Computed values

Al3Mg3O14Si2Ta in P321; PBEsol; lowest optical phonon at the zone centre (negative if imaginary): -142.5 cm⁻¹; mean electronic relative permittivity: 3.349; long-wavelength refractive index (mean over directions): 1.830; birefringence (extraordinary less ordinary index): 0.072
S2Se2SnZr in P-3m1; PET-OMat-S+D3(BJ) (machine-learned potential); lowest optical phonon at the zone centre (negative if imaginary): 18.21 cm⁻¹
C3S8 in P-1, under 2 GPa; rVV10; lowest optical phonon at the zone centre (negative if imaginary): 47.83 cm⁻¹
Au2NiSn in R3m; SevenNet-0 (machine-learned potential); lowest optical phonon at the zone centre (negative if imaginary): 65.24 cm⁻¹
Cd2O8Ru3 in C2/m; PBEsol; lowest optical phonon at the zone centre (negative if imaginary): 86.70 cm⁻¹
Nb5Se2 in I4/mmm; rVV10; lowest optical phonon at the zone centre (negative if imaginary): 24.09 cm⁻¹
KLiNb2S6 in R3; PBEsol; lowest optical phonon at the zone centre (negative if imaginary): 63.63 cm⁻¹
BaCaCo2Si2 in P4mm; MACE-MPA-0 (machine-learned potential) (remark: doubtful: it relaxed to a cell whose proportions differ from the given one's by over 8%); lowest optical phonon at the zone centre (negative if imaginary): 81.37 cm⁻¹